Calculated properties

## Ba3Ru2O7 (space group I4/mmm), (103) surface, ending in half a plane of O over Ba
r2SCAN meta-GGA results
electron work function: 2.32 eV

## Bi1 Rh1 S1 (space group P2$_1$3, cubic), Bi vacancy (V$_{\mathrm{Bi}}$), growth conditions giving the lowest defect formation energy
r²SCAN with HSE06 band edges results
remark: further charges may be stable
defect formation energy E^f for a mid-gap Fermi level: 2.79 eV